When ordered Mg<sub>0.2</sub>Cd<sub>0.4</sub>Zn<sub>0.4</sub>O in R3m, no. 160 is calculated with PBEsol, the lowest ω<sub>opt</sub>(Γ) (< 0 if imaginary) is 32.86 cm^-1.

When sodium silver gallium telluride (NaAgGa<sub>2</sub>Te<sub>4</sub>) in I-4, no. 82 (-2.25% biaxial strain in the (001) plane) is calculated with HSE06, the lowest ω<sub>opt</sub>(Γ) (< 0 if imaginary) is 27.60 cm^-1.

We ran PBEsol on L21 VNi<sub>2</sub>Ga and found that its lowest ω<sub>opt</sub>(Γ) (< 0 if imaginary) is 134.1 cm^-1.

When Sc2InGaN4 in Pm (on the lattice of Sc2InAlN4) is calculated with HSE06, the lowest ω<sub>opt</sub>(Γ) (< 0 if imaginary) is 107.9 cm^-1.